Simulation summary

IGZO (space group R3m, No. 160), V_O, ordered cell, site: O (nearest neighbors 1 Zn, 3 In), charge state: +2, defect conc.: 1e20 cm^-3, carrier scattering excluded | r2SCAN + T-matrix and Boltzmann transport (remark: this method missed its lab check on dopants that give free carriers; the defect's scattering is probably a little low; the real, disordered material conducts heat much less well; a lower structure may have been missed; this charge state may not be the stable one) | mean phonon relaxation rate due to defect scattering at 2 THz 12 ns⁻¹